Relaxed structures from a DFT study of these cases:
- methoxo(methyl)bis(methylcyclopentadienyl)hafnium adsorbed on amorphous Al2O3 with 7.2 F per nm²
- the reaction F* + Hf(MeCp)2Me(OMe) → OMe* + Hf(MeCp)2MeF (Hf(MeCp)2Me(OMe) = methoxo(methyl)bis(methylcyclopentadienyl)hafnium) on amorphous Al2O3 with 7.2 F per nm²
- the reaction F* + Hf(MeCp)2Me(OMe) → Me* + Hf(MeCp)2F(OMe) (Hf(MeCp)2Me(OMe) = methoxo(methyl)bis(methylcyclopentadienyl)hafnium) on amorphous Al2O3 with 7.2 F per nm²
- the reaction Hf(MeCp)2Me(OMe) → Hf(MeCp)2(OMe)* + Me* (Hf(MeCp)2Me(OMe) = methoxo(methyl)bis(methylcyclopentadienyl)hafnium) on amorphous Al2O3 with 7.2 F per nm²

They can include metastable forms and reference structures, such as a clean host or a free molecule. Learned potentials proposed many of the starting structures, and made any amorphous part.

A slab (Al72C14F16H32HfO107), relaxed in r2SCAN+rVV10 with the first 104 atoms held:
242
Lattice="14.9465 0 0 -0.4733 14.8365 0 0 0 35" pbc="T T F"
H 10.179 3.767 6
H 2.469 11.185 6
H 1.038 0.044 6.198
H 8.275 7.462 6.198
H 3.041 3.541 6.731
H 10.277 10.959 6.731
O 0.355 0.411 6.761
O 10.582 3.503 6.828
O 7.592 7.829 6.761
O 2.872 10.921 6.828
H 12.92 3.476 7.071
H 5.21 10.894 7.071
O 3.419 3.941 7.52
O 10.655 11.36 7.52
H 5.532 0.909 7.611
H 12.769 8.327 7.611
O 12.959 4.206 7.703
H 6.51 6.627 7.696
O 5.249 11.624 7.703
H 13.746 14.045 7.696
O 0.908 3.279 7.923
O 9.609 5.759 7.856
O 8.144 10.697 7.923
O 1.899 13.177 7.856
O 2.869 1.349 8.008
O 5.553 1.782 8.013
O 10.106 8.767 8.008
O 12.79 9.2 8.013
O 9.796 0.95 8.106
Al 0.861 1.464 8.097
Al 9.611 2.621 8.104
O 7.967 3.343 8.13
Al 11.228 4.802 8.081
O 2.086 8.368 8.106
Al 8.097 8.882 8.097
Al 1.901 10.039 8.104
O 0.257 10.761 8.13
Al 3.518 12.22 8.081
O 6.422 5.827 8.281
O 13.659 13.245 8.281
Al 8.092 5.105 8.485
Al 0.382 12.523 8.485
Al 4.02 2.601 8.626
O 11.853 6.381 8.639
Al 11.257 10.019 8.626
O 4.143 13.8 8.639
O 14.058 1.818 8.656
O 6.348 9.236 8.656
Al 2.06 4.405 8.78
Al 10.14 7.227 8.85
Al 9.296 11.824 8.78
Al 2.43 14.646 8.85
Al 14.329 3.702 8.858
Al 6.62 11.12 8.858
O 3.364 5.818 9.201
O 10.6 13.236 9.201
Al 6.812 2.434 9.336
O 10.482 3.667 9.326
Al 14.048 9.853 9.336
O 2.772 11.086 9.326
Al 10.332 0.011 9.432
O 1.192 0.202 9.424
Al 2.622 7.429 9.432
O 8.428 7.62 9.424
O 5.396 3.583 9.509
O 0.506 5.039 9.528
Al 5.085 5.312 9.5
O 12.633 11.001 9.509
O 7.743 12.458 9.528
Al 12.322 12.73 9.5
O 2.82 3.28 9.972
O 10.057 10.698 9.972
Al 12.64 7.015 10.114
Al 4.93 14.433 10.114
O 6.635 0.832 10.174
Al 13.199 1.684 10.16
O 8.344 5.219 10.245
O 13.872 8.251 10.174
Al 5.489 9.102 10.16
O 0.634 12.638 10.245
O 11.574 0.961 10.329
O 3.864 8.38 10.329
O 13.266 3.426 10.36
O 5.556 10.844 10.36
O 3.74 0.205 10.503
O 10.977 7.623 10.503
O 8.234 2.634 10.619
O 0.524 10.052 10.619
Al 7.493 6.852 10.739
O 1.411 7.275 10.674
Al -0.216 14.27 10.739
O 8.648 14.694 10.674
Al 9.451 3.925 10.782
Al 1.741 11.344 10.782
O 5.783 6.028 10.955
O 13.02 13.446 10.955
O 13.334 5.786 11.122
O 5.624 13.205 11.122
Al 0.322 5.853 11.183
Al 7.559 13.271 11.183
O 14.385 0.993 11.252
O 6.675 8.411 11.252
Al 7.978 1.094 11.604
Al 0.268 8.512 11.604
Al 2.639 3.566 11.682
Al 12.524 4.329 11.688
Al 9.868 10.994 11.687
Al 4.809 11.751 11.697
O 10.744 4.411 11.883
O 3.019 11.839 11.885
Al 2.882 0.305 12.045
Al 11.03 0.942 12.046
Al 10.115 7.735 12.043
Al 3.325 8.359 12.046
O 1.095 4.443 12.209
O 8.537 6.924 12.22
O 8.332 11.877 12.228
O 0.823 14.347 12.225
O 9.532 1.721 12.532
O 2.745 2 12.471
O 1.826 9.132 12.534
O 9.978 9.428 12.477
O 7.216 14.531 12.647
O 12.346 2.009 12.665
O 3.965 4.271 12.658
Al 5.169 5.693 12.684
O -0.03 7.121 12.653
O 4.634 9.414 12.66
O 11.204 11.697 12.666
Al 12.42 13.111 12.688
Al 13.984 1.244 12.906
Al 6.263 8.663 12.906
O 3.698 6.896 12.986
O 10.939 14.322 12.988
O 11.183 6.81 13.102
O 3.473 14.231 13.111
O 5.389 1.938 13.305
O 6.646 4.771 13.317
O 12.619 9.358 13.31
O 13.903 12.189 13.331
O 12.683 4.548 13.507
O 4.985 11.943 13.479
O 6.19 7.08 13.585
O 13.431 14.499 13.587
Al 10.842 5.006 13.692
Al 7.778 6.24 13.731
Al 3.213 12.441 13.725
Al 0.087 13.671 13.746
Al 3.73 2.813 13.935
F 9.08 4.982 13.891
O 6.693 9.983 13.944
Al 10.953 10.251 13.944
O 14.389 2.574 13.953
Al 0.691 3.86 13.958
Al 7.889 11.302 13.983
F 1.415 12.451 13.954
Al 6.382 3.206 14.057
Al 13.626 10.617 14.056
Al 4.885 0.445 14.193
Al 12.103 7.881 14.201
Al 9.394 2.159 14.274
Al 1.708 9.588 14.271
Al 4.821 10.315 14.341
Al 12.501 2.831 14.373
Al 0.221 7.041 14.39
Al 7.434 14.402 14.38
O 10.751 3.233 14.48
O 3.051 10.663 14.504
O 7.777 2.451 14.621
O 0.064 9.805 14.585
O 2.086 3.132 14.68
Al 3.458 7.203 14.73
O 9.3 10.556 14.696
Al 10.656 14.6 14.727
O 0.053 5.285 14.78
O 9.479 0.39 14.85
O 1.797 7.815 14.867
O 7.295 12.697 14.893
O 8.689 7.164 15.009
O 13.491 7.168 15.023
O 0.954 14.631 15.037
O 5.802 14.631 15.023
O 3.687 1.353 15.084
F 4.992 3.641 15.059
Al 13.155 5.397 15.112
O 10.903 8.781 15.069
F 12.236 11.062 15.061
F 12.14 1.164 15.173
F 4.453 8.605 15.154
O 11.326 5.749 15.369
O 3.622 13.188 15.421
Al 9.202 8.864 15.609
Al 5.482 12.934 15.649
Al 1.99 1.478 15.658
F 3.844 5.926 15.677
F 11.017 13.318 15.679
F 13.028 3.778 15.861
F 5.335 11.145 15.879
Al 9.801 6.265 16.137
Al 2.065 13.689 16.127
F 7.922 9.313 16.588
F 0.822 2.025 16.712
F 9.045 4.992 16.869
F 1.317 12.412 16.869
H 5.142 0.278 17.036
F 2.696 0.232 17.144
F 9.925 7.678 17.114
H 8.185 11.638 17.104
H 5.764 9.088 17.441
O 5.659 13.307 17.438
H 8.18 14.47 17.376
H 3.546 11.151 17.526
C 5.199 14.627 17.846
H 9.808 14.292 18.011
H 6.523 0.405 18.14
H 4.381 8.212 18.103
C 8.17 11.751 18.178
C 8.751 14.278 18.287
C 5.226 8.856 18.359
C 3.881 11.078 18.549
H 4.508 14.534 18.684
H 7.726 9.692 18.853
C 8.396 12.958 18.886
H 9.049 0.263 18.984
H 5.893 8.274 18.996
C 4.734 10.074 19.072
C 7.913 10.721 19.108
Hf 5.994 12.246 19.294
H 2.873 12.82 19.498
C 3.521 11.96 19.592
C 8.278 12.662 20.263
C 7.968 11.29 20.406
C 4.889 10.353 20.46
H 6.43 14.751 20.578
C 4.139 11.506 20.781
C 5.781 13.902 20.817
H 4.755 14.277 20.89
H 8.395 13.372 21.066
H 5.462 9.752 21.151
H 7.825 10.767 21.339
H 4.06 11.964 21.753
H 6.064 13.572 21.822

A slab (Al72C14F16H32HfO107), relaxed in r2SCAN+rVV10 with the first 104 atoms held:
242
Lattice="14.9465 0 0 -0.4733 14.8365 0 0 0 35" pbc="T T F"
H 10.179 3.767 6
H 2.469 11.185 6
H 1.038 0.044 6.198
H 8.275 7.462 6.198
H 3.041 3.541 6.731
H 10.277 10.959 6.731
O 0.355 0.411 6.761
O 10.582 3.503 6.828
O 7.592 7.829 6.761
O 2.872 10.921 6.828
H 12.92 3.476 7.071
H 5.21 10.894 7.071
O 3.419 3.941 7.52
O 10.655 11.36 7.52
H 5.532 0.909 7.611
H 12.769 8.327 7.611
O 12.959 4.206 7.703
H 6.51 6.627 7.696
O 5.249 11.624 7.703
H 13.746 14.045 7.696
O 0.908 3.279 7.923
O 9.609 5.759 7.856
O 8.144 10.697 7.923
O 1.899 13.177 7.856
O 2.869 1.349 8.008
O 5.553 1.782 8.013
O 10.106 8.767 8.008
O 12.79 9.2 8.013
O 9.796 0.95 8.106
Al 0.861 1.464 8.097
Al 9.611 2.621 8.104
O 7.967 3.343 8.13
Al 11.228 4.802 8.081
O 2.086 8.368 8.106
Al 8.097 8.882 8.097
Al 1.901 10.039 8.104
O 0.257 10.761 8.13
Al 3.518 12.22 8.081
O 6.422 5.827 8.281
O 13.659 13.245 8.281
Al 8.092 5.105 8.485
Al 0.382 12.523 8.485
Al 4.02 2.601 8.626
O 11.853 6.381 8.639
Al 11.257 10.019 8.626
O 4.143 13.8 8.639
O 14.058 1.818 8.656
O 6.348 9.236 8.656
Al 2.06 4.405 8.78
Al 10.14 7.227 8.85
Al 9.296 11.824 8.78
Al 2.43 14.646 8.85
Al 14.329 3.702 8.858
Al 6.62 11.12 8.858
O 3.364 5.818 9.201
O 10.6 13.236 9.201
Al 6.812 2.434 9.336
O 10.482 3.667 9.326
Al 14.048 9.853 9.336
O 2.772 11.086 9.326
Al 10.332 0.011 9.432
O 1.192 0.202 9.424
Al 2.622 7.429 9.432
O 8.428 7.62 9.424
O 5.396 3.583 9.509
O 0.506 5.039 9.528
Al 5.085 5.312 9.5
O 12.633 11.001 9.509
O 7.743 12.458 9.528
Al 12.322 12.73 9.5
O 2.82 3.28 9.972
O 10.057 10.698 9.972
Al 12.64 7.015 10.114
Al 4.93 14.433 10.114
O 6.635 0.832 10.174
Al 13.199 1.684 10.16
O 8.344 5.219 10.245
O 13.872 8.251 10.174
Al 5.489 9.102 10.16
O 0.634 12.638 10.245
O 11.574 0.961 10.329
O 3.864 8.38 10.329
O 13.266 3.426 10.36
O 5.556 10.844 10.36
O 3.74 0.205 10.503
O 10.977 7.623 10.503
O 8.234 2.634 10.619
O 0.524 10.052 10.619
Al 7.493 6.852 10.739
O 1.411 7.275 10.674
Al -0.216 14.27 10.739
O 8.648 14.694 10.674
Al 9.451 3.925 10.782
Al 1.741 11.344 10.782
O 5.783 6.028 10.955
O 13.02 13.446 10.955
O 13.334 5.786 11.122
O 5.624 13.205 11.122
Al 0.322 5.853 11.183
Al 7.559 13.271 11.183
O 14.385 0.993 11.252
O 6.675 8.411 11.252
Al 7.978 1.094 11.604
Al 0.268 8.512 11.604
Al 2.658 3.545 11.688
Al 12.522 4.331 11.677
Al 9.864 10.97 11.674
Al 4.79 11.762 11.692
O 10.745 4.412 11.884
O 3.011 11.829 11.914
Al 11.026 0.933 12.039
Al 10.113 7.715 12.044
Al 3.33 8.339 12.049
Al 2.854 0.289 12.052
O 1.106 4.442 12.191
O 8.531 6.911 12.232
O 8.334 11.84 12.189
O 0.775 14.339 12.263
O 9.541 1.735 12.527
O 2.715 1.992 12.519
O 1.835 9.123 12.534
O 9.979 9.405 12.468
O 11.189 11.667 12.649
Al 12.391 13.072 12.641
O 7.243 14.529 12.646
O 12.361 1.986 12.668
O 3.986 4.234 12.664
Al 5.187 5.661 12.696
O -0.023 7.115 12.652
O 4.631 9.392 12.689
Al 13.998 1.189 12.916
Al 6.27 8.645 12.91
O 10.89 14.293 12.948
O 3.698 6.872 12.993
O 11.19 6.798 13.102
O 13.898 12.118 13.149
O 3.431 14.246 13.113
O 12.637 9.327 13.283
O 6.645 4.734 13.358
O 5.347 1.846 13.464
O 12.709 4.539 13.494
O 5.032 11.933 13.48
O 6.191 7.059 13.59
O 13.323 14.434 13.558
Al 10.853 5.001 13.691
Al 7.781 6.231 13.759
Al 3.166 12.513 13.815
Al -0.029 13.578 13.807
Al 3.793 2.758 13.944
Al 0.67 3.888 13.893
F 9.094 4.991 13.916
Al 10.969 10.225 13.92
Al 7.946 11.25 13.929
O 14.415 2.549 13.958
O 6.711 9.958 13.952
Al 13.643 10.615 13.99
Al 6.377 3.146 14.108
F 1.408 12.553 14.061
Al 12.118 7.87 14.197
Al 9.43 2.163 14.275
Al 12.514 2.824 14.347
Al 1.72 9.603 14.259
Al 0.23 7.05 14.388
Al 4.81 10.276 14.363
Al 7.521 14.458 14.379
Al 4.772 0.223 14.481
O 10.778 3.244 14.474
O 3.052 10.694 14.523
O 7.811 2.428 14.617
O 0.076 9.827 14.578
O 2.056 3.192 14.695
Al 3.451 7.189 14.734
O 9.333 10.531 14.68
Al 10.723 14.593 14.697
O 0.061 5.286 14.769
O 7.381 12.692 14.755
O 1.05 0.147 14.945
O 9.559 0.408 14.857
O 1.798 7.826 14.866
O 8.69 7.181 15.043
O 13.505 7.166 15.027
F 12.261 11.055 15.006
F 4.979 3.649 15.093
Al 13.161 5.396 15.103
O 10.937 8.776 15.077
Al 5.572 12.821 15.116
O 5.934 14.627 15.091
F 12.186 1.173 15.156
O 3.631 1.349 15.209
F 4.441 8.595 15.178
O 3.879 13.324 15.292
Al 1.95 1.577 15.429
O 11.348 5.738 15.362
F 14.38 12.991 15.592
F 11.092 13.283 15.61
F 3.789 5.91 15.695
Al 9.249 8.879 15.659
F 5.394 11.18 15.846
F 13.066 3.768 15.852
Al 9.818 6.249 16.138
Al -0.13 14.456 16.494
F 9.066 4.954 16.836
F 8.136 9.422 16.772
F 1.218 1.411 16.993
F 13.782 0.089 17.147
F 10.017 7.622 17.136
H 12.561 11.693 17.112
H 9.984 12.348 17.638
H 2.205 13.03 17.666
H 10.837 14.391 17.813
O 0.307 13.776 18.041
H 14.035 2.627 18.214
C 12.638 11.769 18.185
H 11.791 1.103 18.501
C 1.593 13.389 18.499
H -0.17 11.313 18.579
C 11.683 0.038 18.72
C 10.117 12.039 18.674
H 9.721 11.023 18.762
C 13.801 11.558 18.966
H 2.105 14.236 18.967
C 11.555 12.032 19.059
H 1.5 12.59 19.237
Hf 13.235 13.987 19.23
C 13.754 2.76 19.261
H 12.69 2.989 19.299
H 9.52 12.685 19.316
H 1.23 1.146 19.515
H 10.437 14.773 19.487
H 14.298 3.629 19.639
C 0.373 0.887 20.118
C 14.079 1.554 20.078
C 13.471 11.774 20.315
C 12.086 12.098 20.371
C 13.22 0.888 20.992
C -0.184 14.647 21.035
H 12.193 1.155 21.186
H 14.142 11.7 21.157
H 11.511 12.283 21.266
H 0.613 13.97 21.298
C 13.458 14.664 21.591
H 13.08 13.991 22.343

A slab (Al72C14F16H32HfO107), relaxed in r2SCAN+rVV10 with the first 104 atoms held:
242
Lattice="14.9465 0 0 -0.4733 14.8365 0 0 0 35" pbc="T T F"
H 10.179 3.767 6
H 2.469 11.185 6
H 1.038 0.044 6.198
H 8.275 7.462 6.198
H 3.041 3.541 6.731
H 10.277 10.959 6.731
O 0.355 0.411 6.761
O 10.582 3.503 6.828
O 7.592 7.829 6.761
O 2.872 10.921 6.828
H 12.92 3.476 7.071
H 5.21 10.894 7.071
O 3.419 3.941 7.52
O 10.655 11.36 7.52
H 5.532 0.909 7.611
H 12.769 8.327 7.611
O 12.959 4.206 7.703
H 6.51 6.627 7.696
O 5.249 11.624 7.703
H 13.746 14.045 7.696
O 0.908 3.279 7.923
O 9.609 5.759 7.856
O 8.144 10.697 7.923
O 1.899 13.177 7.856
O 2.869 1.349 8.008
O 5.553 1.782 8.013
O 10.106 8.767 8.008
O 12.79 9.2 8.013
O 9.796 0.95 8.106
Al 0.861 1.464 8.097
Al 9.611 2.621 8.104
O 7.967 3.343 8.13
Al 11.228 4.802 8.081
O 2.086 8.368 8.106
Al 8.097 8.882 8.097
Al 1.901 10.039 8.104
O 0.257 10.761 8.13
Al 3.518 12.22 8.081
O 6.422 5.827 8.281
O 13.659 13.245 8.281
Al 8.092 5.105 8.485
Al 0.382 12.523 8.485
Al 4.02 2.601 8.626
O 11.853 6.381 8.639
Al 11.257 10.019 8.626
O 4.143 13.8 8.639
O 14.058 1.818 8.656
O 6.348 9.236 8.656
Al 2.06 4.405 8.78
Al 10.14 7.227 8.85
Al 9.296 11.824 8.78
Al 2.43 14.646 8.85
Al 14.329 3.702 8.858
Al 6.62 11.12 8.858
O 3.364 5.818 9.201
O 10.6 13.236 9.201
Al 6.812 2.434 9.336
O 10.482 3.667 9.326
Al 14.048 9.853 9.336
O 2.772 11.086 9.326
Al 10.332 0.011 9.432
O 1.192 0.202 9.424
Al 2.622 7.429 9.432
O 8.428 7.62 9.424
O 5.396 3.583 9.509
O 0.506 5.039 9.528
Al 5.085 5.312 9.5
O 12.633 11.001 9.509
O 7.743 12.458 9.528
Al 12.322 12.73 9.5
O 2.82 3.28 9.972
O 10.057 10.698 9.972
Al 12.64 7.015 10.114
Al 4.93 14.433 10.114
O 6.635 0.832 10.174
Al 13.199 1.684 10.16
O 8.344 5.219 10.245
O 13.872 8.251 10.174
Al 5.489 9.102 10.16
O 0.634 12.638 10.245
O 11.574 0.961 10.329
O 3.864 8.38 10.329
O 13.266 3.426 10.36
O 5.556 10.844 10.36
O 3.74 0.205 10.503
O 10.977 7.623 10.503
O 8.234 2.634 10.619
O 0.524 10.052 10.619
Al 7.493 6.852 10.739
O 1.411 7.275 10.674
Al -0.216 14.27 10.739
O 8.648 14.694 10.674
Al 9.451 3.925 10.781
Al 1.741 11.344 10.781
O 5.783 6.028 10.955
O 13.02 13.446 10.955
O 13.334 5.786 11.122
O 5.624 13.205 11.122
Al 0.322 5.853 11.183
Al 7.559 13.271 11.183
O 14.385 0.993 11.252
O 6.675 8.411 11.252
Al 7.978 1.094 11.604
Al 0.268 8.512 11.604
Al 2.599 3.551 11.681
Al 12.543 4.331 11.688
Al 9.859 11.01 11.67
Al 4.822 11.75 11.684
O 10.799 4.399 11.816
O 3.038 11.807 11.884
Al 2.864 0.298 12.036
Al 11.028 0.935 12.045
Al 10.069 7.756 12.041
Al 3.351 8.347 12.05
O 1.064 4.432 12.211
O 8.338 11.877 12.23
O 0.815 14.325 12.228
O 8.491 6.951 12.254
O 9.531 1.708 12.528
O 2.685 1.984 12.473
O 1.851 9.126 12.515
O 9.895 9.461 12.503
O -0.025 7.122 12.65
O 11.208 11.691 12.625
O 7.203 14.536 12.644
O 12.331 1.999 12.676
O 3.907 4.252 12.672
Al 5.134 5.66 12.672
O 4.684 9.378 12.683
Al 12.409 13.108 12.68
Al 13.967 1.243 12.911
Al 6.349 8.598 12.934
O 3.676 6.876 12.988
O 10.931 14.313 12.994
O 11.12 6.813 13.089
O 3.441 14.193 13.094
O 5.303 1.881 13.302
O 6.548 4.655 13.26
O 12.57 9.326 13.277
O 13.89 12.173 13.3
F 9.013 4.706 13.373
O 12.657 4.549 13.506
O 4.982 11.947 13.497
O 6.181 6.998 13.568
O 13.422 14.492 13.586
Al 10.77 5.016 13.653
Al 7.734 6.019 13.696
Al 3.133 12.395 13.686
Al 0.062 13.645 13.742
Al 3.667 2.788 13.944
Al 10.938 10.247 13.905
F 1.367 12.381 13.907
O 14.365 2.573 13.96
Al 6.318 3.122 14.042
Al 0.657 3.862 13.967
O 6.744 9.962 13.965
Al 13.603 10.584 13.99
Al 7.981 11.27 14.005
Al 4.811 0.412 14.216
Al 12.034 7.856 14.219
Al 1.701 9.556 14.247
Al 9.373 2.172 14.251
Al 4.82 10.222 14.337
Al 12.47 2.849 14.374
Al 0.189 7.052 14.389
Al 7.435 14.462 14.38
O 10.711 3.256 14.497
O 0.042 9.754 14.5
O 3.056 10.626 14.473
O 7.717 2.323 14.566
O 2.033 3.104 14.703
Al 3.439 7.166 14.731
Al 10.664 14.608 14.737
O 0.027 5.295 14.78
O 9.432 10.777 14.847
O 7.283 12.701 14.796
O 9.485 0.395 14.861
O 1.788 7.805 14.869
O 13.461 7.179 15.014
F 12.253 11.066 15.011
O 5.758 14.574 15.001
O 3.623 1.321 15.089
F 4.954 3.581 15.071
Al 13.115 5.404 15.103
O 10.862 8.814 15.05
Al 5.443 12.799 15.122
O 0.943 14.559 15.055
F 12.128 1.185 15.173
O 8.515 6.376 15.167
F 4.459 8.563 15.173
O 11.306 5.783 15.335
O 3.612 13.146 15.351
Al 1.942 1.43 15.668
F 3.812 5.904 15.703
F 11.057 13.353 15.709
F 5.338 11.155 15.819
F 13.002 3.788 15.861
Al 2.082 13.636 16.138
Al 9.815 6.233 16.255
Al 9.868 9.596 16.337
F 0.792 1.936 16.753
F 1.379 12.305 16.829
F 9.836 7.814 17.03
H 7.006 7.222 17.149
F 8.198 9.774 17.127
F 2.731 0.154 17.162
H 8.226 12.7 17.334
H 5.702 13.789 17.277
H 3.565 10.113 17.397
H 12.071 10.016 17.474
F 9.679 5.207 17.557
H 11.133 11.486 17.606
C 11.061 10.397 17.658
H 4.751 12.354 17.818
H 4.092 8.534 18.031
H 5.683 6.566 18.119
C 6.753 6.778 18.115
C 5.401 13.173 18.134
H 7.291 5.83 18.168
C 4.101 9.615 18.212
O 5.408 10.103 18.289
C 7.907 12.509 18.35
H 10.813 10.115 18.687
H 4.806 13.839 18.761
C 6.601 12.671 18.858
Hf 7.2 10.15 18.97
H 9.347 7.812 19.098
H 3.559 9.818 19.141
C 7.132 7.655 19.266
H 9.809 11.884 19.335
C 8.749 12.065 19.408
C 8.445 8.078 19.622
H 5.181 8.09 20.231
C 6.254 8.212 20.225
C 6.62 12.256 20.214
C 7.955 11.93 20.56
C 8.368 8.894 20.765
H 5.768 12.257 20.879
C 7 8.999 21.133
H 9.204 9.355 21.268
H 8.297 11.628 21.537
H 6.604 9.547 21.975

A slab (Al72CF15H15O107), relaxed in r2SCAN+rVV10 with the first 104 atoms held:
210
Lattice="14.9465 0 0 -0.4733 14.8365 0 0 0 35" pbc="T T F"
H 10.179 3.767 6
H 2.469 11.185 6
H 1.038 0.044 6.198
H 8.275 7.462 6.198
H 3.041 3.541 6.731
H 10.277 10.959 6.731
O 0.355 0.411 6.761
O 10.582 3.503 6.828
O 7.592 7.829 6.761
O 2.872 10.921 6.828
H 12.92 3.476 7.071
H 5.21 10.894 7.071
O 3.419 3.941 7.52
O 10.655 11.36 7.52
H 5.532 0.909 7.611
H 12.769 8.327 7.611
O 12.959 4.206 7.703
H 6.51 6.627 7.696
O 5.249 11.624 7.703
H 13.746 14.045 7.696
O 0.908 3.279 7.923
O 9.609 5.759 7.856
O 8.144 10.697 7.923
O 1.899 13.177 7.856
O 2.869 1.349 8.008
O 5.553 1.782 8.013
O 10.106 8.767 8.008
O 12.79 9.2 8.013
O 9.796 0.95 8.106
Al 0.861 1.464 8.097
Al 9.611 2.621 8.104
O 7.967 3.343 8.13
Al 11.228 4.802 8.081
O 2.086 8.368 8.106
Al 8.097 8.882 8.097
Al 1.901 10.039 8.104
O 0.257 10.761 8.13
Al 3.518 12.22 8.081
O 6.422 5.827 8.281
O 13.659 13.245 8.281
Al 8.092 5.105 8.485
Al 0.382 12.523 8.485
Al 4.02 2.601 8.626
O 11.853 6.381 8.639
Al 11.257 10.019 8.626
O 4.143 13.8 8.639
O 14.058 1.818 8.656
O 6.348 9.236 8.656
Al 2.06 4.405 8.78
Al 10.14 7.227 8.85
Al 9.296 11.824 8.78
Al 2.43 14.646 8.85
Al 14.329 3.702 8.858
Al 6.62 11.12 8.858
O 3.364 5.818 9.201
O 10.6 13.236 9.201
Al 6.812 2.434 9.336
O 10.482 3.667 9.326
Al 14.048 9.853 9.336
O 2.772 11.086 9.326
Al 10.332 0.011 9.432
O 1.192 0.202 9.424
Al 2.622 7.429 9.432
O 8.428 7.62 9.424
O 5.396 3.583 9.509
O 0.506 5.039 9.528
Al 5.085 5.312 9.5
O 12.633 11.001 9.509
O 7.743 12.458 9.528
Al 12.322 12.73 9.5
O 2.82 3.28 9.972
O 10.057 10.698 9.972
Al 12.64 7.015 10.114
Al 4.93 14.433 10.114
O 6.635 0.832 10.174
Al 13.199 1.684 10.16
O 8.344 5.219 10.245
O 13.872 8.251 10.174
Al 5.489 9.102 10.16
O 0.634 12.638 10.245
O 11.574 0.961 10.329
O 3.864 8.38 10.329
O 13.266 3.426 10.36
O 5.556 10.844 10.36
O 3.74 0.205 10.503
O 10.977 7.623 10.503
O 8.234 2.634 10.619
O 0.524 10.052 10.619
Al 7.493 6.852 10.739
O 1.411 7.275 10.674
Al -0.216 14.27 10.739
O 8.648 14.694 10.674
Al 9.451 3.925 10.782
Al 1.741 11.344 10.782
O 5.783 6.028 10.955
O 13.02 13.446 10.955
O 13.334 5.786 11.122
O 5.624 13.205 11.122
Al 0.322 5.853 11.183
Al 7.559 13.271 11.183
O 14.385 0.993 11.252
O 6.675 8.411 11.252
Al 7.978 1.094 11.604
Al 0.268 8.512 11.604
Al 2.637 3.572 11.684
Al 12.524 4.328 11.691
Al 9.873 10.989 11.684
Al 4.816 11.747 11.691
O 10.742 4.413 11.883
O 3.036 11.828 11.878
Al 2.876 0.316 12.043
Al 11.037 0.944 12.044
Al 10.112 7.733 12.043
Al 3.323 8.367 12.045
O 1.095 4.449 12.211
O 8.531 6.926 12.224
O 8.33 11.865 12.209
O 0.82 14.35 12.221
O 9.54 1.717 12.526
O 2.732 2.008 12.473
O 1.823 9.136 12.532
O 9.971 9.425 12.473
O 12.347 2.016 12.66
O 3.963 4.278 12.663
Al 5.17 5.693 12.69
O -0.031 7.124 12.652
O 4.638 9.435 12.659
O 11.199 11.694 12.663
Al 12.408 13.111 12.689
O 7.208 14.541 12.652
Al 13.985 1.249 12.905
Al 6.273 8.669 12.905
O 3.7 6.91 12.984
O 10.938 14.324 12.986
O 11.177 6.811 13.103
O 3.466 14.226 13.101
O 5.362 1.931 13.307
O 6.644 4.771 13.335
O 12.604 9.352 13.314
O 13.876 12.188 13.333
O 12.68 4.553 13.508
O 4.972 11.972 13.508
O 6.187 7.087 13.584
O 13.426 14.504 13.583
Al 10.84 5.01 13.693
Al 7.777 6.252 13.747
Al 3.128 12.427 13.693
Al 0.071 13.666 13.741
F 1.361 12.395 13.846
O 14.384 2.583 13.946
F 9.075 4.989 13.896
O 6.677 9.999 13.948
Al 10.949 10.239 13.948
Al 3.71 2.821 13.952
Al 6.371 3.191 14.049
Al 0.688 3.862 13.966
Al 7.922 11.285 13.964
Al 13.609 10.615 14.058
Al 4.85 0.455 14.212
Al 12.09 7.875 14.214
Al 9.404 2.156 14.266
Al 1.69 9.583 14.274
Al 12.504 2.838 14.372
Al 0.209 7.041 14.39
Al 4.793 10.256 14.373
Al 7.442 14.464 14.392
O 10.749 3.238 14.476
O 3.042 10.654 14.47
O 7.755 2.359 14.552
O 0.046 9.796 14.58
O 2.074 3.134 14.696
Al 3.438 7.186 14.729
O 9.312 10.556 14.691
Al 10.68 14.604 14.731
O 0.045 5.288 14.781
O 7.281 12.709 14.782
O 9.501 0.391 14.864
O 1.786 7.814 14.864
O 8.676 7.185 15.026
O 13.485 7.17 15.027
O 0.966 14.585 15.023
O 5.77 14.586 15.027
O 3.662 1.359 15.082
F 4.996 3.629 15.065
Al 13.149 5.399 15.12
O 10.899 8.779 15.085
F 12.23 11.049 15.071
Al 5.433 12.816 15.122
F 12.151 1.176 15.168
F 4.439 8.591 15.168
O 11.321 5.755 15.366
O 3.604 13.164 15.368
F 3.824 5.885 15.637
F 11.089 13.316 15.649
Al 1.977 1.438 15.674
Al 9.212 8.878 15.671
F 13.023 3.781 15.862
F 5.316 11.196 15.862
Al 9.789 6.259 16.137
Al 2.068 13.647 16.153
H 14.192 12.698 16.607
F 0.746 1.968 16.663
F 8.005 9.41 16.683
F 9.019 4.955 16.795
O 1.294 12.288 16.805
F 2.691 0.237 17.115
F 9.938 7.652 17.128
H -0.32 11.095 17.235
C -0.038 12.152 17.244
H -0.165 12.53 18.263

A molecule (C13FH17Hf), relaxed in r2SCAN+rVV10:
32
C13FH17Hf
F -0.774 0.175 -1.757
Hf 0.386 0.172 -0.214
C -0.823 1.174 1.726
C -1.346 1.83 0.587
C -2.742 1.736 0.067
C -0.29 2.581 0.018
C 0.866 2.414 0.817
C 0.541 1.541 1.875
H -1.381 0.522 2.383
H -2.751 1.67 -1.021
H -3.32 2.617 0.357
H -3.254 0.859 0.465
H -0.352 3.153 -0.896
H 1.832 2.857 0.633
H 1.207 1.217 2.659
C -0.292 -1.932 0.924
C -0.186 -2.298 -0.441
C -1.301 -2.727 -1.332
C 1.17 -2.156 -0.804
C 1.909 -1.751 0.338
C 1.008 -1.621 1.411
H -1.204 -1.939 1.502
H -1.331 -3.817 -1.409
H -1.183 -2.318 -2.335
H -2.265 -2.394 -0.948
H 1.572 -2.31 -1.795
H 2.97 -1.557 0.368
H 1.254 -1.332 2.421
C 2.273 0.819 -1.247
H 2.556 0.09 -2.013
H 2.113 1.78 -1.747
H 3.139 0.943 -0.59
